Computed values

## ZnGa2SnO6 in R3, +1% uniaxial strain along [11-20]
DFT (LDA) results
m_e*: 0.20 m₀

## Rb2TiBr4I2 in C2/m
DFT (r2SCAN) results
remark: doubtful
m_e*: 2.05 m₀

## Pb5SnS3Te3 in P3m1, +2.4% uniaxial strain along [0001]
GLLB-SC results
m_e*: 0.20 m₀

## Rb2Pt3S4 in Fmmm, -3% biaxial strain in the (001) plane, other dimensions held
DFT (PBEsol) results
m_e*: 0.80 m₀

## Cs3VO2S2 in Imm2
DFT (PBEsol) results
m_e*: 1.71 m₀

## LaMnSbO6 in P312, at 6 GPa
HISS results
m_e*: 1.88 m₀

## MgBeSi2As4 in I-4, -2% biaxial strain in the (001) plane
mBEEF results
remark: doubtful
m_e*: 0.34 m₀

## MgLa2SiSe6 in R-3
DFT (LDA) results
m_e*: 0.74 m₀

## C8H12 in C2/c, at 6 GPa
r²SCAN+D3(BJ) results
m_e*: 0.98 m₀

## C6H5NSe3 in P2_1/m, at 1 GPa
rVV10 results
m_e*: 1.12 m₀

## Li2HfBr6 in P-31m
rev-vdW-DF2 results
m_e*: 2.24 m₀

## α-cristobalite SiO2 in P41212, +4.5% shear strain between [001] and [110]
rMS-RPBEl results
m_e*: 0.56 m₀
experiment: SiO2 (amorphous): electron mass 0.5 m_e (film, tunnelling effective mass, thermally grown thin oxide, Fowler-Nordheim tunnelling)